DFT results

When Re substituting for Al (Re_Al) in corundum (Al₂O₃) (lowest formation energy configuration for each q) is calculated with DFT-HSE06 (remark: the supercell may bias an open shell's anisotropy; not checked against measurements), the biaxial strain coefficient of the formation energy ((001) plane, tensile strain positive) in charge state -1, Fermi energy at the valence-band maximum is -331 meV/%, the dE_f/dε for uniaxial stress ∥ [100] (ε > 0 in tension, q = -1, EF = E_VBM, min. over orientations) is -121 meV/% and the max. dE_f/dε over orientations (uniaxial stress ∥ [100], tensile ε > 0, q = -1, EF = E_VBM) is -111 meV/%. When atomic I adsorbed on Rh(111) precovered with 2.5 Me-amd per nm² (1.57 nm² cell, Me-amd: N,N'-dimethylacetamidinate) is calculated with rev-vdW-DF2 (remark: this method missed its lab check on clean surfaces; the clean surface's cell may differ in width), the ΔE_ads relative to the clean surface (positive = weaker adsorption) is -0.03 eV. We ran DFT-PBEsol on CoSi (P2₁3, cubic) (B20 structure, [111] uniaxial tensile loading, lateral stresses relaxed to zero) and found that its tensile Cauchy stress σ at a strain of 1% is 3.18 GPa, its tensile Cauchy stress σ at a strain of 2.5% is 7.61 GPa, its tensile Cauchy stress σ at a strain of 5% is 14.0 GPa, its tensile Cauchy stress σ at a strain of 7.5% is 19.3 GPa, its tensile Cauchy stress σ at a strain of 10% is 23.5 GPa and its tensile Cauchy stress σ at a strain of 12.5% is 26.7 GPa. We ran HSE06 on r²SCAN geometries on a Ga atom (bonded to 5 O at 1.89 to 1.97 Å) in amorphous Ga-Zn-O with Ga:Zn = 5:1 (quenched structure 3, no defects) (remark: such values missed their lab check; a learned potential made the glass) and found that its quadrupole interaction constant C_Q of the ⁷¹Ga nucleus is 18.2 MHz. We ran r²SCAN+rVV10 on a single Ni adatom at a close-packed step of Ir(100) (remark: functionals disagree on its spin) and found that its distance to the nearest Ir atom at the step's foot is 2.46 Å, its net Bader charge at the bottom of the step is 0.36 e and its absolute Hirshfeld spin magnetic moment at the base of the step is 1.02 μ_B. When a C atom (in C9H17N2O3Zr; bonded to H, 2 C and Zr; C-C 1.38 to 1.42 Å, C-Zr 2.53 Å) of the adsorbed product of the step O-Zr(C5H5)(NMe2)2* + O3 → O-Zr(NMe2)2(C5H5O3)* (earlier: ZrCp(NMe2)3 binds at O-H and loses NMe2 as HNMe2) on α-cristobalite SiO₂ (101) with silanol number αOH = 4.9 nm⁻² (single silanols) (adsorption density 0.61 nm⁻²) is calculated with PBEsol ΔSCF on r²SCAN+rVV10 geometries (remark: its lab check passed, but had no case like this; the product may have lower forms; less sure, as electrons probably drifted into a level that the hole pulls down), the C 1s binding energy (referenced to the vacuum level of the adsorbate-free surface, calibrated to one measured line) is 290.99 eV. When B on Ga's site at the threading edge (a-type) dislocation in GaN (P6₃mc, hexagonal) (Burgers vector 1/3⟨11-20⟩, line along [0001], glide plane (1-100), core structure: 8 ring, one defect per 10.4 Å of line) is calculated with dielectric-dependent r²SCAN hybrid on r²SCAN geometries (remark: the same calculation in r2SCAN missed its lab check in Si), the dislocation binding energy of the defect with charge 0, positive if attractive is 3.99 eV. When cleavage on the (01-12) plane of Al₃Pd₂ (P-3m1, trigonal) (D5₁₃ (Ni2Al3 prototype), 1.93 Å interplanar cut, mixed Pd-Al termination on both sides) is calculated with DFT-r2SCAN (remark: the indices depend on the axes' setting, which may be turned 180° about c from the usual one), the traction at a rigid opening displacement of 0.15 Å is 11.7 GPa, the traction at a rigid opening displacement of 0.3 Å is 18.4 GPa, the traction at a rigid opening displacement of 0.45 Å is 21.6 GPa, the traction at a rigid opening displacement of 0.6 Å is 22.3 GPa, the traction at a rigid opening displacement of 0.8 Å is 21.1 GPa and the traction at a rigid opening displacement of 1.05 Å is 18.0 GPa. When interfacial Mo in the Ir(111)/N-TiN(111) coincidence interface (N-terminated TiN) (interfacial solute density of one atom per 1.02 nm², 16:13 surface cells in coincidence at 13.9°, TiN side strained by 0.8% and 0.8%) is calculated with DFT-PBEsol (remark: the same calculation in r2SCAN missed its lab check; an idealized interface, with no sites tried inside the TiN), the Rice-Wang change in work of separation per solute atom, solute on the TiN fracture surface (negative if embrittling) is 1.32 eV. We ran HSE06 on r²SCAN geometries on a Zn atom (bonded to 3 O at 1.86 to 1.93 Å) in amorphous Ga-Zn oxide (Ga:Zn = 1:2) (defect-free, quenched sample 5) (remark: such values missed their lab check; a learned potential made the glass) and found that its ⁶⁷Zn quadrupolar coupling constant C_Q is 57.1 MHz. We ran LAK on r²SCAN geometries on a Ga atom (neighbours O at 1.88, 1.93, 1.97, 2.02 and 2.24 Å; nearest metal Ga at 2.70 Å; 3.68 Å from the defect) at an O vacancy (charge +2; the missing O was bonded to 3 Ga; nearest metals Ga at 1.7 Å, Ga at 2.0 Å, Ga at 2.8 Å, Ga at 3.3 Å and Ga at 3.3 Å) in amorphous Ga₂O₃ (remark: such values missed their lab check; a learned potential made the glass; includes a lasting rearrangement of the glass; the sign means little, as η is near 1) and found that its quadrupole interaction constant C_Q of the ⁷¹Ga nucleus is 32.5 MHz and its asymmetry parameter of the nuclear quadrupole interaction is 0.88. We ran ωB97M-V//r²SCAN+rVV10 on the etch step (*N)2(*NH)SiCl + Cl2(g) → (*N)(*NH)SiCl2 + *NCl (Cl2 breaking the Si-N back bond (to *N)) on β-Si₃N₄(0001) at a coverage of 6.0 Cl nm⁻² plus 6.0 NH nm⁻² (1.50 nm² supercell) (remark: not checked against measurements) and found that its ΔE_ads before reaction (negative if bound) is -0.17 eV and its product energy with respect to the separated reactants is 2.80 eV. When a single Ta adatom at an A step (with a square microfacet) of Hf(0001) is calculated with transition-state theory on PBEsol (remark: the same calculation in r2SCAN+rVV10 missed its lab check on barriers; functionals disagree on its spin), the jump rate per path over the step edge to the lower terrace at 25 °C is 9.3e-22 s⁻¹, the jump rate per path over the step edge to the lower terrace at 100 °C is 4.2e-15 s⁻¹, the jump rate per path over the step edge to the lower terrace at 250 °C is 1.6e-07 s⁻¹ and the jump rate per path over the step edge to the lower terrace at 400 °C is 0.0026 s⁻¹. When the reaction W-O + NH3 → W-NH2 + H-O of one molecule with one W-O bond in amorphous WO3 (at one 1.7 Å bond picked as typical, with the attacked W bonded to 5 O, and the leaving O to 1 W) is calculated with r²SCAN on r²SCAN+rVV10 geometries (remark: the same calculation in r2SCAN+rVV10 missed its lab check on reaction energies; a learned potential made the glass; its cells are open ones, with large voids; the search is unsure in glasses with a metal; the attacked bond doesn't fully break), the reaction energy relative to the gas-phase molecule and the pristine glass (negative = exothermic) is -0.24 eV. When an O atom (neighbours Ga at 1.96 Å (which has 5 O), Zn at 2.08 Å (5 O), In at 2.15 Å (6 O), In at 2.18 Å (5 O)) in amorphous InGaZnO_x (In/Ga/Zn molar ratio 1/1/2) (non-defective cell, melt-quench realization 7, spectrum broadened by 1 eV, photon energies calibrated using the experimental ZnO peak) is calculated with LAK with a full core hole on r²SCAN geometries (remark: such values missed their lab check; a learned potential made the glass), the O K-edge onset energy (σ = 0.25 Mb) is 531.67 eV, the O K-edge absorption centroid position in the 528–548 eV window is 538.88 eV, the O K-edge XAS peak position (1st of 2 peaks) is 533.8 eV and the O K-edge XAS peak position (peak 2 of 2) is 538.8 eV. When the reaction SiH* → H* + Si* on Si-terminated Mo3Si(110) precovered with 8.9 C per nm² (supercell area of 1.35 nm²) is calculated with RPBE//rev-vdW-DF2 (remark: the surface itself rearranges; the layer rearranges into a higher form than its reference, and a lower one may exist; an adsorbed atom has sunk below the surface; an adsorbed state may be short-lived; the barrier may be far too high, as the path may not begin at the reactant's lowest pose; may include a further rebuilding of the surface), the reverse barrier referenced to the products adsorbed separately is 1.13 eV. We ran DFT-r2SCAN on O-vacancy defect near the interface of an amorphous HfO₂ film on amorphous Al₂O₃ (layer: amorphous Al₂O₃, distance from interface 1: 0.1 Å, bonded atoms: 1 Al + 2 Hf) (remark: one site in one model; one charge is only metastable; the glass itself may hold the carrier; the defect moves or rebonds away from this site; a nearby site is lower; a lower state of another sort isn't counted; a lower structure may be missing; the same calculation in HSE06 missed its lab check) and found that its (+2/+1) charge transition level above the a-HfO₂ VBM is 5.03 eV. We ran PBEsol on rescaled r²SCAN geometries on a free-standing 0.8 nm thick (100) film of Al₂Cu (I4/mcm, tetragonal) (ordered nitrogen adsorption at 3.5 atoms/nm² on the upper face of a slab of 8 atomic planes, each side ending in Al initially 1.09 Å from the Al plane beneath) (remark: partly reconstructed from the ideal cut) and found that its DOS at EF per conductor atom is 0.386 states/(eV atom). We ran DFT-HSE06 on a defect pair of Mg substituting for Si and B substituting for Si (Mg_Si–B_Si) in 4H-SiC (4H polytype, charge -1, spin 1, on the quasi-cubic site of Si and the quasi-cubic site of Si, about C1 symmetry, nucleus: Si with 4 C at 1.87 to 1.91 Å, 1.89 Å from the atom with the most spin) (remark: the ground state is unsure; the isotropic part lacks core polarization) and found that its isotropic hyperfine interaction with the ²⁹Si nucleus is 15.1 MHz and its silicon-29 dipolar hyperfine coupling constant (A∥ − A_iso)/2 is -0.51 MHz. When O substituting for As (O_As) in ordered Ga₀.₈₇₅Al₀.₁₂₅As (F-43m, cubic) (ordered alloy, 16e Wyckoff site, mixed Al1Ga3 coordination shell, average bond length 2.45 Å) is calculated with DFT-HSE06, the nearest-neighbour O–Al distance, charge state +1 is 1.84 Å, the off-centre displacement of the O atom at charge +1 is 0.52 Å, the nearest-neighbour O–Al distance, charge state -1 is 1.78 Å and the off-centre displacement of the O atom at charge -1 is 0.85 Å. We ran LAK on r²SCAN geometries on an In atom (bonded to 6 O; 2.98 Å from the defect) at interstitial H (charge -1; as a hydroxyl; nearest metals Ga at 2.3 Å, In at 2.6 Å, In at 2.8 Å, In at 2.8 Å and Ga at 3.0 Å) in amorphous InGaZnO_x (In/Ga/Zn molar ratio 3/1/2) (remark: such values missed their lab check, which had only other elements; a learned potential made the glass; it may ionize in a larger cell; metals trap two of the electrons, and in HSE06 such forms are almost never as stable as charge +1) and found that its C_Q (e²qQ/h) of ¹¹⁵In is 188 MHz. We ran DFT (LDA) on cubic rocksalt (B1) Al₀.₆₇Sc₀.₃₃N with calcium and hafnium substituting 4.17% and 4.17% of the cations, respectively (relaxed lattice parameters and positions (zero stress), one Al₂₈Sc₁₆Hf₂Ca₂N₄₈ SQS, no configurational averaging) (remark: the same calculation in r2SCAN+rVV10 missed its lab check) and found that its energy difference from the wurtzite phase, E − E_wurtzite is -4.4 meV per formula unit. When the band of the rock of CH3 bonded to Si (mixed with the rock of CH3 bonded to Mo and Si; the lower in wavenumber of 2 such; one mode per cell) at the reacting site before the step Cl* + SiMe3* → SiMe3Cl (earlier: SiMe3Cl dissociates at its bond to Cl) on Mo(110) (clean) (1.1 nm² surface cell) is calculated with r²SCAN+rVV10, the relative weight of the specified vibration in the band is 68 %. We ran RPBE on diffusion of the interstitial N along the Σ7 (321)[-111] symmetric tilt grain boundary in CsCl-type NiAl (remark: not checked against measurements) and found that its defect formation energy at the boundary minus that of the same defect in bulk NiAl is -1.02 eV. We ran RPBE ΔSCF on r²SCAN+rVV10 geometries on a surface W atom (bonded to 10 W, and to Cl and Si of the adsorbate; 0.1 Å above the adsorbate-free surface's top heavy atom) beside intact adsorbed SiH2Cl2 on W(110) (clean surface) (adsorption density 0.88 nm⁻²) (remark: its lab check passed, but had no case like this; at best metastable, as a reacted form is lower) and found that its W 4f7/2 binding energy (referenced to the Fermi level, calibrated to one measured line) is 31.30 eV and its W 4f7/2 core-level shift with respect to the substrate line is -0.09 eV. When a defect pair of a missing N atom and Ga substituting for Al (V_N–Ga_Al) in wurtzite AlN (P6₃mc, hexagonal) (charge 0, spin 1/2, about C1 symmetry, nucleus: Al with 3 N at 1.89 to 1.91 Å, 2.96 Å from the atom with the most spin) is calculated with DFT-HSE06 (remark: rough, as it's sensitive to the k-mesh; the isotropic part lacks core polarization), the smallest-magnitude principal value of the ²⁷Al hyperfine tensor is -21.1 MHz, the ²⁷Al principal hyperfine constant Aii (middle in magnitude) is -31.3 MHz and the principal ²⁷Al hyperfine coupling of largest magnitude is -32.8 MHz. We ran DFT-r2SCAN on a Zn atom (bonded to 3 O and 1 H; to 4 O without the defect; 1.68 Å from the defect) at an O vacancy holding two H (charge +2; as one H on metal and a hydroxyl; the missing O was bonded to 4 Zn; nearest metals Zn at 1.8 Å, Zn at 2.1 Å, Zn at 2.7 Å, Zn at 2.9 Å and Ga at 3.5 Å) in amorphous InGaZnO_x (In/Ga/Zn molar ratio 1/3/6) (remark: not checked against measurements; a learned potential made the glass; without the cell's charged background, about 0.2 eV higher per unit of positive charge; with the core hole its sign may differ) and found that its initial-state zinc 1s core-electron binding energy minus its mean value in the film without defects is 0.36 eV and its change in the atom's initial-state Zn 1s binding energy on introducing the defect is 0.64 eV. We ran RPBE//rev-vdW-DF2 on CHCHC* → CHC* + CH* on the Mo/Si-terminated tetragonal MoSi₂(110) surface and found that its forward barrier Ea,fwd, referenced to the adsorbed reactant is 2.02 eV. We ran LDA + Kubo-Greenwood on PBEsol geometries on randomly placed Mo atoms on Ni sites in NiSi (Pnma, orthorhombic) (6.2 defects per 100 lattice sites, i.e. 12% of the Ni sublattice, static lattice, directionally averaged) (remark: a cell changed shape, which a film might not allow) and found that its electrical resistivity in the T → 0 limit is 159 μΩ·cm and its specific residual resistivity of the defects ρ0/c is 25 μΩ cm per % of sites. We ran r²SCAN+rVV10 on the reaction Al-O + H2 → Al-H + H-O of one molecule with one Al-O bond in amorphous Al2SiO5 (at one 1.74 Å bond picked as typical, with the attacked Al bonded to 4 O, and the leaving O to 3 Al at angles of 100° and 129° to the bond) (remark: this method missed its lab check on reaction energies; a learned potential made the glass; other bonds change too; the search is unsure in glasses with a metal; the attacked bond doesn't fully break) and found that its ΔG of reaction at 25 °C, 1 bar per gas is 2.79 eV, its ΔG of reaction at 400 °C, 1 bar per gas is 3.29 eV and its ΔG of reaction at 900 °C, 1 bar per gas is 3.97 eV. We ran PBEsol on r²SCAN geometries on K diffusion by exchange with a vacancy in Al₃Ru₂ (I4/mmm, tetragonal) (substituting for Al, as a complex with a vacant Al site) (remark: not checked against measurements; an upper bound; activation energies built on it missed their lab check) and found that its Em in the (001) plane is 1.95 eV and its upper bound on the migration barrier for three-dimensional diffusion is 3.88 eV. When a C atom (bonded to H, O and C, and to N of the surface) of intact adsorbed butanal on a-Si₂N₂O terminated by NH₂ (1.7 nm⁻²), OH (3.4 nm⁻²) and NH (3.4 nm⁻²) (adsorption density 0.85 nm⁻²) is calculated with r²SCAN on r²SCAN+rVV10 geometries (remark: one small patch, and a learned potential made the glass; the surface is metastable, as it has a lower form), the Bader charge on C in the ground state is 0.86 e, the final-state Bader charge of C, including the core-hole charge is -0.26 e and the Bader electrons gained by the adsorbate upon core-hole creation (overestimates the charge transfer) is 0.64.